Formula; Case; Theory; Remark; Lower limit of log10 of the uptake rate on Cu(111) over that on TiO2 (150 °C); Lower limit of log10 of the uptake rate on Cu(111) over that on TiO2 (250 °C); Lower limit of log10 of the uptake rate on Cu(111) over that on TiO2 (350 °C); Upper limit of log10 of the uptake rate on Cu(111) over that on TiO2 (150 °C); Upper limit of log10 of the uptake rate on Cu(111) over that on TiO2 (250 °C); Upper limit of log10 of the uptake rate on Cu(111) over that on TiO2 (350 °C)
bare Cu(111) surface relative to amorphous TiO2 with 4.1 OH nm⁻²; initial uptake of HfCl4 with no inhibitor, P_prec = 10 Pa; transition-state theory on rev-vdW-DF2//r²SCAN+rVV10 (no better than guessing on published processes); "this method missed its lab check on sticking probabilities; first steps on ideal surfaces, not a film's selectivity; one patch of a glass that a learned potential made; the limits are for a further step that takes 1 s or no time; this approach missed its lab check on selectivity; uptake on TiO2 may be too high"; -8.8; -10.2; -11.1; 0.0; 0.0; -0.1